DFT results

InGa2Al2As4P [Cm] | WC (remark: doubtful: it includes the strain energy of another functional's geometry) | mixing energy relative to InGa2Al2As5 and InGa2Al2P5 in the Cm structure 5.277 meV atom⁻¹